1. Ba17GaCr12S36 in #1: HSE06 volumetric mass density 4.44 g/cm³, energy above the convex hull of competing phases 70 meV per atom
2. Ni6InTe2 in #119: r2SCAN volumetric mass density 8.38 g/cm³, energy above the convex hull of competing phases 101 meV per atom, E_coh 3.92 eV per atom, N(E_F) 0.52 per eV per atom
3. Sr3AlSb3 in #64: r²SCAN+rVV10 volumetric mass density 4.56 g/cm³, energy above the convex hull of competing phases -25 meV per atom, E_coh 3.64 eV per atom; vs measured: density 4.68 g/cm³ (orthorhombic, experimental)
4. BiSb3Se6 in #11: r²SCAN+rVV10 volumetric mass density 6.13 g/cm³, energy above the convex hull of competing phases 23 meV per atom, E_coh 3.02 eV per atom
5. SnTe5 in #10: r2SCAN volumetric mass density 6.31 g/cm³, energy above the convex hull of competing phases 51 meV per atom, E_coh 2.47 eV per atom, N(E_F) 0.38 per eV per atom
6. La18Mn8AuSb36 in #5: r2SCAN volumetric mass density 6.72 g/cm³, energy above the convex hull of competing phases 31 meV per atom, E_coh 3.96 eV per atom, N(E_F) 0.22 per eV per atom
7. KCdAs in #129: r²SCAN+rVV10 volumetric mass density 4.65 g/cm³, energy above the convex hull of competing phases -116 meV per atom, E_coh 2.33 eV per atom
8. Pd2SnAs in #14: r²SCAN+rVV10 volumetric mass density 9.31 g/cm³, energy above the convex hull of competing phases 51 meV per atom, E_coh 4.28 eV per atom, N(E_F) 0.40 per eV per atom
9. ZrBi2 in #58: r²SCAN+rVV10 volumetric mass density 10.50 g/cm³, energy above the convex hull of competing phases -29 meV per atom, E_coh 4.08 eV per atom, N(E_F) 0.21 per eV per atom
10. Mg2CdZn2S5 in #1: r2SCAN volumetric mass density 3.44 g/cm³, energy above the convex hull of competing phases 17 meV per atom, E_coh 3.42 eV per atom
11. YMg8Cu4 in #139: r²SCAN+rVV10 volumetric mass density 3.77 g/cm³, energy above the convex hull of competing phases 38 meV per atom, E_coh 2.79 eV per atom, N(E_F) 0.50 per eV per atom
12. Mg16Co15SnGe16 in #121: PBEsol volumetric mass density 5.73 g/cm³, energy above the convex hull of competing phases 39 meV per atom, N(E_F) 0.57 per eV per atom
13. Zr2ON2 in #12: r2SCAN volumetric mass density 6.18 g/cm³, energy above the convex hull of competing phases 59 meV per atom, E_coh 7.09 eV per atom
14. Hf2TlN in #194: r2SCAN volumetric mass density 14.08 g/cm³, energy above the convex hull of competing phases 23 meV per atom, E_coh 5.90 eV per atom, N(E_F) 0.37 per eV per atom
15. Mg2Sn3O8 in #186: r2SCAN volumetric mass density 5.61 g/cm³, energy above the convex hull of competing phases 67 meV per atom, E_coh 4.91 eV per atom
16. WSiO5 in C2/c: r2SCAN volumetric mass density 5.51 g/cm³, energy above the convex hull of competing phases 62 meV per atom, E_coh 6.39 eV per atom